Simulation summary

DFT (PBEsol) gives MgAu2O4 (I4_1/a) (remark: without LO-TO splitting) a highest zone-center phonon frequency of 623 cm⁻¹.
EAM (force field) predicts that TaW2Mo5 (I4/mmm) (remark: without LO-TO splitting) has a highest zone-center phonon frequency of 259 cm⁻¹.
PET-OMat-S (machine-learned potential) predicts that InAl3SbAs3 (P3m1) (+3% biaxial strain in the (10-10) plane) (remark: without LO-TO splitting) has a highest zone-center phonon frequency of 329 cm⁻¹.
r2SCAN meta-GGA gives Cs2LaBiS4 (P2/m) (remark: without LO-TO splitting) a highest zone-center phonon frequency of 256 cm⁻¹.
r2SCAN meta-GGA predicts that ZnCdSn2P2As2 (C2) (+2% axial strain in the [001] direction) (remark: without LO-TO splitting) has a highest zone-center phonon frequency of 326 cm⁻¹.
r2SCAN meta-GGA predicts that FeCoAl2 (Fm-3m) (pressure: 15 GPa) (remark: without LO-TO splitting) has a highest zone-center phonon frequency of 418 cm⁻¹.
DFT (PBEsol) predicts that Co2AuSn2 (P3m1) (pressure: 3 GPa) (remark: without LO-TO splitting) has a highest zone-center phonon frequency of 266 cm⁻¹.
DFT (PBEsol) gives YTlGeCl6 (P312) (remark: without LO-TO splitting) a highest zone-center phonon frequency of 254 cm⁻¹.
PET-MAD-S 1.6 (machine-learned potential) gives ordered NbAs0.25P0.75 (Pmm2) (-1.5% equibiaxial strain in (001)) (remark: without LO-TO splitting) a highest zone-center phonon frequency of 370 cm⁻¹.
PET-MAD-S 1.6 (machine-learned potential) gives AlIn3NP3 (Cm) (remark: without LO-TO splitting) a highest zone-center phonon frequency of 644 cm⁻¹.
HSE06 hybrid DFT predicts that NbZr2C (Cmcm) (remark: without LO-TO splitting) has a highest zone-center phonon frequency of 513 cm⁻¹.
HSE06 hybrid DFT gives MgVO3 (Cmcm) (biaxially strained by +1.6% in the (100) plane, cell otherwise fixed) (remark: without LO-TO splitting) a highest zone-center phonon frequency of 994 cm⁻¹.
PBE0 predicts that Rb2CdCl2Br2 (I4/mmm) (remark: without LO-TO splitting) has a highest zone-center phonon frequency of 221 cm⁻¹.
DFT (PBEsol) predicts that NbAuAl (P6_3/mmc) (remark: without LO-TO splitting) has a highest zone-center phonon frequency of 331 cm⁻¹.
r2SCAN meta-GGA predicts that L10 CoPt (+2.4% strain along [110], no Poisson relaxation) (remark: without LO-TO splitting) has a highest zone-center phonon frequency of 197 cm⁻¹.
rVV10 predicts that HfAuCl6 (P-1) (remark: without LO-TO splitting) has a highest zone-center phonon frequency of 334 cm⁻¹.
r2SCAN meta-GGA predicts that Li3UO4 (I4/mmm) (+2% axial strain in the [100] direction) (remark: doubtful; without LO-TO splitting) has a highest zone-center phonon frequency of 608 cm⁻¹.
DFT (PBEsol) predicts that Pd2Cu2Sn (I4mm) (remark: without LO-TO splitting) has a highest zone-center phonon frequency of 191 cm⁻¹.
DFT (PBEsol) predicts that ZnAlSbTe (R3m) (remark: without LO-TO splitting) has a highest zone-center phonon frequency of 320 cm⁻¹.
r2SCAN meta-GGA predicts that NaLi2AsBr6 (R-3) (remark: without LO-TO splitting) has a highest zone-center phonon frequency of 287 cm⁻¹.
r2SCAN meta-GGA predicts that RbAlSi (P63/mmc) (remark: without LO-TO splitting) has a highest zone-center phonon frequency of 441 cm⁻¹.
HSE06 hybrid DFT predicts that TaVGa (Imma) (+1% biaxial strain in the (100) plane) (remark: without LO-TO splitting) has a highest zone-center phonon frequency of 392 cm⁻¹.
DFT (PBEsol) gives Ga2Si2O7 (Fd-3m) (remark: without LO-TO splitting) a highest zone-center phonon frequency of 924 cm⁻¹.
HISS predicts that Cu2CdSiSeTe3 (Cm) (-3% uniaxial strain along [100], other dimensions held) (remark: without LO-TO splitting) has a highest zone-center phonon frequency of 416 cm⁻¹.